ordered In0.5Al0.5Se (I4/mcm)
functional: r²SCAN+rVV10
field gradient Vzz (In): -23.5 ×10²¹ V/m²
field gradient's asymmetry (In): 0.00
quadrupole coupling size (In): 439 MHz
highest NQR line (In): 73.2 MHz
field gradient Vzz (Al): -0.37 ×10²¹ V/m²
field gradient's asymmetry (Al): 0.00

NaC2O3N2H3 (P21/m)
functional: DFT-r2SCAN
field gradient Vzz (Na): -0.48 ×10²¹ V/m²
field gradient's asymmetry (Na): 0.50
quadrupole coupling size (Na): 1.21 MHz
highest NQR line (Na): 0.627 MHz

Au7Ca2 (Cmcm)
functional: DFT-r2SCAN
field gradient Vzz (Ca): 1.17 ×10²¹ V/m²
field gradient's asymmetry (Ca): 0.60
quadrupole coupling size (Ca): 1.15 MHz
highest NQR line (Ca): 0.237 MHz

F6FrRbTe (P3)
functional: DFT-r2SCAN
field gradient Vzz (Fr): 17.0 ×10²¹ V/m²
field gradient's asymmetry (Fr): 0.00
field gradient Vzz (Rb): -6.88 ×10²¹ V/m²
field gradient's asymmetry (Rb): 0.00
quadrupole coupling size (Rb): 22.2 MHz
highest NQR line (Rb): 11.1 MHz

BiCdK2SbSr (Pmc21)
functional: r²SCAN+rVV10
field gradient Vzz (Bi): -46.4 ×10²¹ V/m²
field gradient's asymmetry (Bi): 0.94
quadrupole coupling size (Bi): 473 MHz
highest NQR line (Bi): 72.9 MHz
field gradient Vzz (Sb): -19.9 ×10²¹ V/m²
field gradient's asymmetry (Sb): 0.82

YMg4Rh2 (P42/mnm)
functional: DFT-r2SCAN
field gradient Vzz (Y): -5.08 ×10²¹ V/m²
field gradient's asymmetry (Y): 0.76
field gradient Vzz (Mg): 1.49 ×10²¹ V/m²
field gradient's asymmetry (Mg): 0.28
quadrupole coupling size (Mg): 7.17 MHz
highest NQR line (Mg): 2.12 MHz

O21P6RuTa2 (P21/c)
functional: DFT-r2SCAN
field gradient Vzz (Ru): 3.50 ×10²¹ V/m²
field gradient's asymmetry (Ru): 0.49
quadrupole coupling size (Ru): 38.9 MHz
highest NQR line (Ru): 11.2 MHz
field gradient Vzz (Ta): -4.92 ×10²¹ V/m²
field gradient's asymmetry (Ta): 0.88

Ag2CsF6Ga (R-3)
functional: DFT-r2SCAN
field gradient Vzz (Ga): -0.25 ×10²¹ V/m²
field gradient's asymmetry (Ga): 0.00
quadrupole coupling size (Ga): 1.03 MHz
highest NQR line (Ga): 0.517 MHz
field gradient Vzz (F): 9.26 ×10²¹ V/m²
field gradient's asymmetry (F): 0.24

Zr3PtAl3Si2 (P-62m)
functional: DFT-r2SCAN
field gradient Vzz (Zr): 1.31 ×10²¹ V/m²
field gradient's asymmetry (Zr): 0.60
quadrupole coupling size (Zr): 5.57 MHz
highest NQR line (Zr): 1.58 MHz
field gradient Vzz (Al): -1.52 ×10²¹ V/m²
field gradient's asymmetry (Al): 0.29

Ga2SSeTe (Cc)
functional: r²SCAN+rVV10
field gradient Vzz (Te): -52.1 ×10²¹ V/m²
field gradient's asymmetry (Te): 0.39
field gradient Vzz (Se): -20.3 ×10²¹ V/m²
field gradient's asymmetry (Se): 0.23
field gradient Vzz (S): -10.7 ×10²¹ V/m²
field gradient's asymmetry (S): 0.26

CaPd8PtSr2 (R-3m)
functional: DFT-r2SCAN
field gradient Vzz (Sr): 1.08 ×10²¹ V/m²
field gradient's asymmetry (Sr): 0.00
quadrupole coupling size (Sr): 7.97 MHz
highest NQR line (Sr): 1.33 MHz
field gradient Vzz (Ca): 3.01 ×10²¹ V/m²
field gradient's asymmetry (Ca): 0.00

Pt6VY (P4/mmm)
functional: DFT-r2SCAN
field gradient Vzz (Y): 1.00 ×10²¹ V/m²
field gradient's asymmetry (Y): 0.00
field gradient Vzz (V): -3.39 ×10²¹ V/m²
field gradient's asymmetry (V): 0.00
quadrupole coupling size (V): 4.26 MHz
highest NQR line (V): 0.913 MHz

InPdPtSr (R3m)
functional: DFT-r2SCAN
field gradient Vzz (Sr): -7.70 ×10²¹ V/m²
field gradient's asymmetry (Sr): 0.00
quadrupole coupling size (Sr): 56.8 MHz
highest NQR line (Sr): 9.46 MHz
field gradient Vzz (Pd): 8.15 ×10²¹ V/m²
field gradient's asymmetry (Pd): 0.00

Br2ClI2Nb (P-1)
functional: r²SCAN+rVV10
field gradient Vzz (Nb): -9.53 ×10²¹ V/m²
field gradient's asymmetry (Nb): 0.46
quadrupole coupling size (Nb): 73.8 MHz
highest NQR line (Nb): 12.1 MHz
field gradient Vzz (Cl): 6.76 ×10²¹ V/m²
field gradient's asymmetry (Cl): 0.06

Ge3IrSr (I4mm)
functional: DFT-r2SCAN
field gradient Vzz (Sr): 1.28 ×10²¹ V/m²
field gradient's asymmetry (Sr): 0.00
quadrupole coupling size (Sr): 9.47 MHz
highest NQR line (Sr): 1.58 MHz

Mg4Pt4Sr3 (Immm)
functional: DFT-r2SCAN
field gradient Vzz (Mg): -0.33 ×10²¹ V/m²
field gradient's asymmetry (Mg): 0.42
quadrupole coupling size (Mg): 1.58 MHz
highest NQR line (Mg): 0.460 MHz

BaCuS2ScTe (Cmcm)
functional: r²SCAN+rVV10
field gradient Vzz (Ba): 3.78 ×10²¹ V/m²
field gradient's asymmetry (Ba): 0.46
quadrupole coupling size (Ba): 21.6 MHz
highest NQR line (Ba): 11.2 MHz
field gradient Vzz (Cu): 2.39 ×10²¹ V/m²
field gradient's asymmetry (Cu): 0.54

Ga2InZr (P4/mmm)
functional: DFT-r2SCAN
field gradient Vzz (Zr): -1.99 ×10²¹ V/m²
field gradient's asymmetry (Zr): 0.00
quadrupole coupling size (Zr): 8.48 MHz
highest NQR line (Zr): 2.54 MHz
field gradient Vzz (In): 11.1 ×10²¹ V/m²
field gradient's asymmetry (In): 0.00

HfK2MgTe4 (P2/m)
functional: r²SCAN+rVV10
field gradient Vzz (Mg): 0.71 ×10²¹ V/m²
field gradient's asymmetry (Mg): 0.01
quadrupole coupling size (Mg): 3.42 MHz
highest NQR line (Mg): 1.02 MHz
field gradient Vzz (Hf): -9.51 ×10²¹ V/m²
field gradient's asymmetry (Hf): 0.32

Fe4Si2Tm (Pnnm)
functional: DFT-r2SCAN
field gradient Vzz (Si): 1.18 ×10²¹ V/m²
field gradient's asymmetry (Si): 0.49

KLiPaSe3 (P21/m)
functional: r²SCAN+rVV10
field gradient Vzz (K): -0.63 ×10²¹ V/m²
field gradient's asymmetry (K): 0.59
quadrupole coupling size (K): 0.924 MHz
highest NQR line (K): 0.488 MHz
field gradient Vzz (Li): 0.044 ×10²¹ V/m²
field gradient's asymmetry (Li): 0.68

CrHgO6Te (C2/c)
functional: DFT-r2SCAN
field gradient Vzz (Cr): -5.97 ×10²¹ V/m²
field gradient's asymmetry (Cr): 0.68
quadrupole coupling size (Cr): 21.7 MHz
highest NQR line (Cr): 11.6 MHz
field gradient Vzz (Te): 6.62 ×10²¹ V/m²
field gradient's asymmetry (Te): 0.52

GeNa2S4Th (P2/m)
functional: DFT-r2SCAN
field gradient Vzz (Th): 17.0 ×10²¹ V/m²
field gradient's asymmetry (Th): 0.86
quadrupole coupling size (Th): 1281 MHz
highest NQR line (Th): 347 MHz
field gradient Vzz (Ge): 1.58 ×10²¹ V/m²
field gradient's asymmetry (Ge): 0.27

BrO2SbZn (P21/m)
functional: r²SCAN+rVV10
field gradient Vzz (Zn): -3.27 ×10²¹ V/m²
field gradient's asymmetry (Zn): 0.52
quadrupole coupling size (Zn): 9.65 MHz
highest NQR line (Zn): 2.76 MHz
field gradient Vzz (Sb): -30.0 ×10²¹ V/m²
field gradient's asymmetry (Sb): 0.32